Computed values

[r2SCAN+rVV10] WSeTe (Pnma) (remark: doubtful: it includes the strain energy of another functional's geometry): energy relative to the Pnnm order = 4.831 meV/atom